DFT results

Crystal, Space group, Case, Functional, Remark, Result
Cd2ZnS3, No. 36, -, r2SCAN+rVV10, -, shear modulus G 21 GPa; Young's modulus (Y) 57 GPa
Sc3InO2, Pmmn, -, DFT-r2SCAN, -, incompressibility 80 GPa
BaNd2S4(1 0 0), No. 122, alternative termination, r2SCAN+rVV10, perhaps lowered by a distortion, surface energy γ 0.87 J m⁻²
Cu2NiSiO5, No. 12, -, r2SCAN+U, -, ΔEf -1.65 eV atom⁻¹